DFT results

Within constrained RPA (on r2SCAN's bands without spin), VOF₂·H₂O [Pc, monoclinic] (bands: r2scan) is found to have a cRPA Hubbard U for the frontier d bands of 5.1 eV, a U/W for the frontier d manifold in the constrained random-phase approximation of 6.46 and a ratio of the intersite electron-transfer energy cost to the hopping-induced orbital broadening of 6.47.

Within r²SCAN, CaPt₆B₃ [P6̄m2, hexagonal] is found to have a ΔHf of -0.53 eV/atom.

Ba3N2 [R-3m] was studied in rev-vdW-DF2, where its ΔHf equals -0.55 eV/atom. In the lab, Ba3N2 (phase not stated) shows a formation enthalpy of -363.2 kJ/mol (298.15 K).

Within HSE06, CsMn₂Be₂As₃ [P4mm, tetragonal] is found to have an Eg (HSE06) of 0.95 eV.

Within r2SCAN+rVV10, RbCd₄As₃ [P4/mmm, tetragonal] is found to have a bulk elastic modulus of 33 GPa.

GeNCl [P3m1, trigonal] was studied in rev-vdW-DF2, where its ΔHf equals -0.31 eV/atom.

Within r2SCAN+U, SrFe₂O₆ [P3̄1m, trigonal] is found to have a ΔHf of -1.62 eV/atom.

Within PBE, beryllium tungstate [I4₁/amd, tetragonal] is found to have a crystal density of 7.71 g/cm3, a ΔE vs. competing phases of 133 meV per atom and a cohesive energy (E_coh) of 6.33 eV/atom.

Mn₃O₂F₂ [C2/m, monoclinic] was studied in r2SCAN+U (remark: the magnetic order is undecided), where its net magnetization equals 0.71 μB per atom.

Within r2SCAN+rVV10, Bi3O2NBr2 [Imm2] is found to have a volume per atom of 21.3 Å^3/atom.

CoHfGeTe₂ [P4/nmm, tetragonal] was studied in r²SCAN, where its calculated Eg equals 0.00 eV.

TlAuUNTe [P4/nmm, tetragonal] was studied in r²SCAN (remark: the magnetic order is undecided), where its net magnetization equals 0.00 μB per atom.

Within r2SCAN+rVV10, Ge₂TeSe [R3m, rhombohedral] is found to have a calculated Eg of 0.59 eV.

rock-salt CsF [Fm-3m] was studied in HSE06, where its calculated Eg equals 7.38 eV. When it is measured, the band gap is 9.8 eV (NaCl structure).

Within r2SCAN+rVV10, NaBe2F5 [C2] is found to have a volume per atom of 11.8 Å^3/atom.

Within r²SCAN, ZnMn₃Se₄ [Pmn2₁, orthorhombic] is found to have a net magnetization of 0.00 μB per atom.

Within r2SCAN+U, Cs2MnFeCl6 [C2/m] is found to have a net magnetization of 0.50 μB per atom.

KYbSi2O6 [C2/c] was studied in the learned potential PET-OMATPES, where its energy of the lowest-lying other structure found minus that of the crystal (machine-learning interatomic potential at its own optimised geometries) equals 57 meV per atom.

CoO2 [R-3m] was studied in r²SCAN, where its calculated Eg equals 0.39 eV.

Within r2SCAN+rVV10, RbInSn₂Br₆ [Pmc2₁, orthorhombic] is found to have a ΔHf of -1.04 eV/atom.

Within PBE, D88 pentatitanium trisilicide is found to have a ΔHf of -0.77 eV/atom. When it is measured, the formation enthalpy is -579 kJ/mol (hexagonal).

Within r2SCAN+D4, 3R-tungsten disulfide is found to have a vacuum potential step across an isolated monolayer of 0.00 eV.

Fe₂B₃O₆(OH)₂ [Cm, monoclinic] was studied in r2SCAN+U, where its net magnetization equals 0.00 μB per atom.

Ca₂Be₇N₆ [R3, rhombohedral] was studied in r²SCAN, where its net magnetization equals 0.00 μB per atom.

Sr₂BiRuO₆ [P2₁/c, monoclinic] was studied in r²SCAN, where its max. atomic moment equals 1.61 μ_B, its saturation magnetisation μ_0M_s equals 0.00 T and its energy by which FM order is favored over the best competing order equals -24 meV per magnetic atom.

EuCN2 [Pnnm] was studied in r2SCAN+rVV10, where its max. atomic moment equals 6.74 μ_B, its saturation magnetisation μ_0M_s equals 1.32 T and its energy by which FM order is favored over the best competing order equals 4 meV per magnetic atom.

Within r2SCAN+rVV10, ZrMoI7 [Cm] is found to have a volume per atom of 39.4 Å^3/atom.

GdZnGa [P6₃/mmc, hexagonal] was studied in r²SCAN, where its max. atomic moment equals 7.20 μ_B, its saturation magnetisation μ_0M_s equals 1.41 T, its absolute spin polarisation at the Fermi level equals 0.0 % and its energy by which FM order is favored over the best competing order equals 11 meV per magnetic atom.

Within r²SCAN, Gd₂Au [Pnma, orthorhombic] is found to have a modulus of rigidity (G) of 21 GPa and a Young's modulus (Y) of 57 GPa.

Within r2SCAN+rVV10, β-lead(II) fluoride is found to have a Pb s character of the valence band edge of 37 %.

BaLaFe₈ [I4/mmm, tetragonal] was studied in r²SCAN, where its ΔHf equals 0.07 eV/atom.

Within r2SCAN+rVV10, CsNbCl3 [P63/mmc] is found to have a crystal density of 4.06 g/cm3, a ΔE vs. competing phases of 74 meV per atom and a cohesive energy (E_coh) of 4.11 eV/atom.